First-principles data

r2SCAN+rVV10 gives orthorhombic RhVS₃ [Pnma] a maximum local magnetic moment of 1.63 μ_B, a saturation magnetic polarisation Js of 0.00 T and an energy gain of the FM state over the most stable alternative spin configuration of -7 meV per magnetic atom. HSE06 predicts that Ba2Zn4Mn2As2Te5 [I-4m2] has a maximum local magnetic moment of 4.27 μ_B, a saturation magnetic polarisation Js of 0.00 T and an energy gain of the FM state over the most stable alternative spin configuration of -294 meV per magnetic atom. r²SCAN predicts that trigonal CaCoCrVSe₆ [P312] has a maximum local magnetic moment of 2.89 μ_B, a saturation magnetic polarisation Js of 0.21 T, an abs((N_↑ − N_↓)/(N_↑ + N_↓)) at EF of 88 % and an energy gain of the FM state over the most stable alternative spin configuration of 33 meV per magnetic atom. r²SCAN gives V3W5Cu2 [P-1] (remark: the magnetic order is undecided) a maximum local magnetic moment of 1.33 μ_B, a saturation magnetic polarisation Js of 0.03 T and an abs((N_↑ − N_↓)/(N_↑ + N_↓)) at EF of 0.00 %. r²SCAN predicts that monoclinic Cs₂AgCu₂Fe₂TaSe₈ [P2] has a maximum local magnetic moment of 3.47 μ_B, a saturation magnetic polarisation Js of 0.00 T and an energy gain of the FM state over the most stable alternative spin configuration of -367 meV per magnetic atom. r²SCAN predicts that triclinic EuTa₂S₆ [P-1] (remark: the magnetic order is undecided) has a maximum local magnetic moment of 6.70 μ_B, a saturation magnetic polarisation Js of 0.00 T and an energy gain of the FM state over the most stable alternative spin configuration of -2 meV per magnetic atom. r2SCAN+U predicts that orthorhombic YCoMnF₇ [Imma] (remark: the magnetic order is undecided) has a maximum local magnetic moment of 4.24 μ_B, a saturation magnetic polarisation Js of 0.00 T and an energy gain of the FM state over the most stable alternative spin configuration of -12 meV per magnetic atom. r2SCAN+rVV10 gives orthorhombic IrTaO₅ [Pnma] a maximum local magnetic moment of 0.34 μ_B, a saturation magnetic polarisation Js of 0.00 T, an abs((N_↑ − N_↓)/(N_↑ + N_↓)) at EF of 0.00 % and an energy gain of the FM state over the most stable alternative spin configuration of -7 meV per magnetic atom. r²SCAN predicts that MgMoCo [Ama2] has a maximum local magnetic moment of 2.09 μ_B and an abs((N_↑ − N_↓)/(N_↑ + N_↓)) at EF of 37 %. r²SCAN gives hexagonal Fe₃Ru₃Ag [P6/mmm] a maximum local magnetic moment of 2.89 μ_B, a saturation magnetic polarisation Js of 0.00 T, an abs((N_↑ − N_↓)/(N_↑ + N_↓)) at EF of 0.00 % and an energy gain of the FM state over the most stable alternative spin configuration of -16 meV per magnetic atom. r2SCAN+U gives BaMnO2 [I-42d] a maximum local magnetic moment of 3.98 μ_B, a saturation magnetic polarisation Js of 0.00 T and an energy gain of the FM state over the most stable alternative spin configuration of -60.2 meV per magnetic atom. r2SCAN+U predicts that monoclinic InTiF₄ [P2₁/c] (remark: the magnetic order is undecided) has a maximum local magnetic moment of 0.68 μ_B, a saturation magnetic polarisation Js of 0.12 T and an energy gain of the FM state over the most stable alternative spin configuration of -1 meV per magnetic atom.